1. SrAsH (P21/m), Se substituting for As, 1 in 16: DFT-r2SCAN (remark: doubtful) ΔE_sub -0.10 eV
2. SrH2S2 (P-3m1, trigonal), neutral Sr vacancy, 45-atom cell: r2SCAN+D3(BJ) mean outward relaxation of the nearest neighbours around the defect -0.034 Å, largest displacement magnitude among host-lattice atoms 0.894 Å